compound & system & functional & remark & result \\
\hline
bare W(110) slab & tetrakis(ethylmethylamido)hafnium adsorbed on a full inhibitor layer of aniline (bound by aniline → C6H6N* + ½ H2; 2.7 per nm²), 10 Pa gas pressure, 1.48 nm² cell & transition-state theory on optB88-vdW//r2SCAN+rVV10 & not checked against measurements; with estimated vibrations & log10 of the equilibrium fractional coverage of the molecular (non-dissociated) precursor state at 250 °C, ignoring its reactions -5.6 \\
methylated amorphous SiO2 (a model of SiOCH), with 2.8 Si-CH3 and 1.4 OH per nm² & reaction O-H* + Ru(tmm)(CO)3 → O-Ru(CO)3(tmm·H)* (Ru(tmm)(CO)3 = tricarbonyl(trimethylenemethane)ruthenium) at a full inhibitor layer of 1,3-diisopropylimidazol-2-ylidene (bound by IiPr + H* → C9H17N2*; 0.7 per nm²), 1.45 nm² cell, gas at 10 Pa & transition-state theory on ωB97M-V//r2SCAN+rVV10 & not checked against measurements; one patch of a glass that a learned potential made; the product can fall back, so it assumes a further step that takes 1 s; the slab may have a lower form; with estimated vibrations & log10 of net reaction events per site per second at 150 °C, disregarding competing reactions -28.1; log10 of net reaction events per site per second at 250 °C, disregarding competing reactions -23.8; log10 of net reaction events per site per second at 350 °C, disregarding competing reactions -22.1 \\
hydroxylated m-HfO$_2$(-111) (2.3 terminal OH/nm², 2.3 bridging OH/nm²) & reaction O-H* + HfCp(NMe2)3 → O-Hf(NMe2)3* + CpH (HfCp(NMe2)3 = (cyclopentadienyl)tris(dimethylamido)hafnium), surface cell area 1.31 nm² & rev-vdW-DF2//r2SCAN+rVV10 & not checked against measurements & overall energy change of reaction from isolated reactants to isolated products -1.35 eV \\
ruthenium (0001) surface with an ordered (2×2) oxygen adlayer in hcp hollows at 1/4 monolayer coverage & reaction Hf(NMe2)4 → C8H23HfN4* + H* (by C-H scission, on the surface's metal atoms; Hf(NMe2)4 = tetrakis(dimethylamido)hafnium) at a full inhibitor layer of aniline (bound by aniline → C6H6N* + ½ H2; 4.0 per nm²), less one molecule per cell,, surface cell area 1.76 nm² & r2SCAN+rVV10 & - & transition-state C–H distance (reacting atoms) 1.82 Å; transition-state H–Ru distance (reacting atoms) 1.76 Å; transition-state C–Ru distance (reacting atoms) 2.74 Å \\
TiN(111) with a full monolayer of O at the next-layer N lattice sites and 1/3 ML H bonded to O & reaction O-[C6H11]* + Ru(EtCp)2 → O-Ru(EtCp)* + [C6H11]EtCp (Ru(EtCp)2 = bis(ethylcyclopentadienyl)ruthenium) at a full inhibitor layer of 3-hexyne (bound by hexyne + H* → C6H11*; 3.1 per nm²), 10 Pa gas pressure, 1.62 nm² cell & transition-state theory on optB88-vdW//r2SCAN+rVV10 & not checked against measurements; from a constrained structure, not a true saddle; other bonds change too; with estimated vibrations & log k (base 10, k in s⁻¹) for the surface reaction from the adsorbed state at 250 °C -52.8 \\
bare Cu(111) slab & bis(ethylcyclopentadienyl)ruthenium adsorbed on a full inhibitor layer of 1-hexene (bound by BuCHCH2 → C6H11* + ½ H2; 2.7 per nm²), less one molecule per cell,, 10 Pa gas pressure, 1.48 nm² cell & transition-state theory on optB88-vdW//r2SCAN+rVV10 & not checked against measurements; the inhibitors move aside, over an unknown barrier; with estimated vibrations & log10 of the equilibrium fractional coverage of the molecular (non-dissociated) precursor state at 250 °C, ignoring its reactions -1.6 \\
bare TiC(100) & reaction RuCp2 → Ru(C5H5)* + C5H5* (RuCp2 = bis(cyclopentadienyl)ruthenium), 1.21 nm² cell & optB88-vdW//r2SCAN+rVV10 & not checked against measurements; the path was followed in a higher electronic state & ΔE$_r$ for forming the adsorbed products from the non-interacting reactants, with the surface annealed -0.66 eV \\
amorphous Al$_2$O$_3$ with 7.2 OH per 100 Å² of surface & reaction O-H* + InCp → O-In* + CpH (InCp = (cyclopentadienyl)indium) at a full inhibitor layer of (dimethylamino)trimethylsilane (bound by SiMe3(NMe2) + H* → SiC3H9* + C2H7N; 2.7 per nm²), 10 Pa gas pressure, 1.11 nm² cell & transition-state theory on r2SCAN+rVV10 & not checked against measurements; one patch of a glass that a learned potential made; the slab has a lower form; with estimated vibrations & log10 of net reaction events per site per second at 150 °C, disregarding competing reactions -3.5; log10 of net reaction events per site per second at 250 °C, disregarding competing reactions -2.8; log10 of net reaction events per site per second at 350 °C, disregarding competing reactions -2.3 \\
Si(110), with one H on each top Si atom & reaction Si-H* + Hf(MeCp)2Me(OMe) → Si-Hf(MeCp)2(OMe)* + CH4 (Hf(MeCp)2Me(OMe) = methoxo(methyl)bis(methylcyclopentadienyl)hafnium), 1.25 nm² cell, gas at 10 Pa & transition-state theory on HSE06-D3(BJ)//r2SCAN+rVV10 & not checked against measurements & k$_B$ T² d ln k$_{des}$/dT for the gaseous product at 250 °C 0.08 eV; log10 of the desorption rate constant of the gaseous product in s⁻¹ at 250 °C 12.4 \\
model native oxide of Cu: Cu$_2$O(100), bridging OH coverage 5.6 per nm² & tetrakis(dimethylamido)hafnium adsorbed on a full inhibitor layer of acetic acid (bound by AcOH + OH* → C2H3O2* + H2O; 5.6 per nm²), less one molecule per cell,, surface cell area 1.43 nm² & HSE06-D3(BJ)//r2SCAN+rVV10 & not checked against measurements & adsorption energy for molecular (undissociated) adsorption, negative if favorable -0.30 eV \\
bare W$_2$N(001) with the tetragonal β-Mo$_2$N structure & reaction Ru(tmm)(CO)3 → C7H5O3Ru* + H* (by C-H scission, on the surface's metal atoms; Ru(tmm)(CO)3 = tricarbonyl(trimethylenemethane)ruthenium), 10 Pa gas pressure, 1.46 nm² cell & transition-state theory on optB88-vdW//r2SCAN+rVV10 & r2SCAN+rVV10 missed its lab check on sticking probabilities; its electronic state is in doubt; the adsorbed molecule has a nearly broken bond; the slab has a lower form & k$_B$ T² d ln k/dT for the reaction from the adsorbed state at 250 °C 0.52 eV; log k (base 10, k in s⁻¹) for the surface reaction from the adsorbed state at 250 °C 8.0 \\